Simulation summary

Compound	Symmetry	Theory	Remark	Formation energy per atom [eV/atom]
tetragonal Cl4H2KRb	I422	r2SCAN-L	-	-1.4
tetragonal Cl4CsMgRb	I4mm	hybrid DFT (HSE06)	doubtful: it includes the strain energy of another functional's geometry	-2.1
YNiP	P63/mmc	mBEEF	-	-1.3
trigonal C3NbTiW	P3m1	hybrid DFT (HSE06)	-	0.0
trigonal AgCdLaSb2	P3m1	DFT (PBEsol)	-	-0.5
tetragonal Cu2Mg3Rh	P4/mmm	optPBE-vdW	-	-0.3
monoclinic BiLaNa2S4	P2/m	DFT (PBEsol)	-	-1.3
TiMoGe	P4/nmm	PET-OMAD-S (machine-learned potential)	-	-0.3
rhombohedral AuCa2N	R3m	optB88-vdW	doubtful: it includes the strain energy of another functional's geometry	-1.1
tetragonal AsGeNb	I4mm	optB88-vdW	-	-0.3
cubic CaF6He2Hf	Fm-3m	MS2	doubtful: it includes the strain energy of another functional's geometry	-3.0
tetragonal Al5Rh4Ta	P4/mmm	DFT (LDA)	doubtful: it includes the strain energy of another functional's geometry	-0.9
tetragonal As4BeCdGe2	I-4	hybrid DFT (HSE06)	-	-0.2
orthorhombic NaScSeTe	I2_12_12_1	SCAN+rVV10	doubtful: it includes the strain energy of another functional's geometry	-1.3
TiNiAg	I4mm	PET-OMat-S (machine-learned potential)	-	-0.2
orthorhombic Ge2NiY	Amm2	hybrid DFT (HSE06)	-	-0.4
orthorhombic GeSiTa	Fdd2	PET-OMAD-S (machine-learned potential)	-	-0.4
orthorhombic AsBGaSb	Pmm2	r2SCAN-L	-	0.1
Ba2CaB2Se4S2	P-1	DFT (PBEsol)	-	-1.2
monoclinic AgCu5O2	Cm	DFT (r2SCAN)	-	-0.2
tetragonal BCaNi3	P4mm	DFT (r2SCAN)	-	-0.2
rhombohedral Mo2Ta2W3	R-3m	optB88-vdW	doubtful: it includes the strain energy of another functional's geometry	-0.1
tetragonal Sn2W	I4/mcm	rSCAN	-	0.3
monoclinic Ni2PdPtTe8	C2/m	DFT (r2SCAN)	doubtful: it includes the strain energy of another functional's geometry	-0.3
monoclinic CGe2Si4Sn	Cm	hybrid DFT (HSE06)	doubtful: the cell isn't fully relaxed	0.3
NbW2S4	C2/m	optB88-vdW	doubtful: it includes the strain energy of another functional's geometry	-0.8
Mo6B2Ge	P312	DFT (LDA)	-	0.2
KLi6BiO6	R-3m	DFT (r2SCAN)	-	-1.9
rhombohedral F6KRh	R-3	SevenNet-l3i5 (machine-learned potential)	-	-1.9
tetragonal CIn2O	I-42d	SevenNet-0 (machine-learned potential)	-	-0.2
tetragonal Cr2La2O3S2	I4/mmm	LAK	not the ground state; doubtful: it includes the strain energy of another functional's geometry	-2.5
cubic Mg6NPSb2	Fm-3m	GAM	-	-0.1